crystal	symmetry	case	theory	result	experiment
ZnB4Sn	Pmmm	at 16 GPa	rev-vdW-DF2	density of states N(E) averaged over approximately E_F ± 0.2 eV 0.193 states/eV per atom	-
BaHfNi4Al6	P6/mmm	-2% uniaxial strain along [1-100]	DFT (PBEsol)	unit cell dimension a 5.205 Å; lattice constant c 7.957 Å; ρ_calc 6.247 g/cm^3; ⟨d_NN⟩ 2.544 Å; shortest center-to-vertex distance in the Ni coordination polyhedron 2.431 Å; longest center-to-vertex distance in the Ni coordination polyhedron 2.579 Å	-
MoAg	Cmmm	+1.6% biaxial strain in the (001) plane	DFT (PBEsol)	longest center-to-vertex distance in the Mo coordination polyhedron 3.457 Å; out-of-plane strain normal to (001) -1.439 %	-
cubic perovskite BaMoO3	Pm-3m	-	DFT (r2SCAN)	density of states N(E) averaged over approximately E_F ± 0.2 eV 0.384 states/eV per atom; VRH shear modulus G 101.1 GPa; E_VRH 258.3 GPa; single-crystal elastic constant C11 345.7 GPa; single-crystal elastic constant C12 118.2 GPa; single-crystal elastic constant C44 93.39 GPa	shear modulus = 94 GPa (cubic perovskite)